| crystal | symmetry | case | functional | remark | maximum zone-center phonon frequency (no LO-TO splitting) [cm⁻¹] |
|---|---|---|---|---|---|
| trigonal Sn₂TaSe₄Te₂ | P3m1 | - | r²SCAN+D3(BJ) | without LO-TO splitting | 258 |
| InGaCdO4 | Imma | - | r2SCAN | without LO-TO splitting | 650 |
| HfNi5 | Cmmm | +3% biaxial strain in the (100) plane | HSE06 | without LO-TO splitting | 244 |
| cubic VCu | Pm3̄m | cell parameters taken from VRu | LDA | without LO-TO splitting | 170 |
| tetragonal ordered Mg₀.₅Zn₀.₅Te | I4̄2d | +1% (110) biaxial strain | PBEsol | without LO-TO splitting | 253 |
| tetragonal LiLa₂AuO₂Se₂ | P4̄m2 | +0.8% (001) biaxial strain | r²SCAN+D3(BJ)-ATM | without LO-TO splitting | 437 |
| rhombohedral HInS₂ | R3m | - | MACE-MPA-0 (machine-learned potential) | without LO-TO splitting | 2299 |
| BaTiN2 | I-42d | - | SevenNet-0+D3(BJ) (machine-learned potential) | without LO-TO splitting | 815 |
| orthorhombic SrAgZn₂Al | Imm2 | - | MACE-MPA-0 (machine-learned potential) | without LO-TO splitting | 209 |
| hexagonal Hf₂GaN | P6₃/mmc | uniaxial ε_[11̄00] = +1.5%, ε⊥ = 0 | r2SCAN | without LO-TO splitting | 530 |
| orthorhombic cobalt phosphosulfide | Pmn2₁ | uniaxially strained by -2% along [100] | r2SCAN | without LO-TO splitting | 472 |
| trigonal V₅W₄ | P3̄m1 | - | PBEsol | without LO-TO splitting | 289 |